First-principles data

reduced-density amorphous InGaZnO4 (ρ = 4.75 g cm⁻³), O atom (bonded to 2 In and 1 Ga; 3.24 Å from the defect) at an O vacancy (charge 0; the missing O was bonded to 1 In, 1 Ga and 1 Zn; nearest metals In at 1.7 Å, Ga at 1.7 Å, Zn at 2.4 Å, Ga at 3.0 Å and Zn at 3.7 Å) by DFT (r2SCAN) (remark: not checked against measurements; a learned potential made the glass; with the core hole its sign may differ) -> O 1s XPS binding energy shift (initial-state approximation) referenced to the mean of all O sites in the defect-free film -0.23 eV, defect-induced initial-state shift in the O 1s binding energy of the same atom -0.07 eV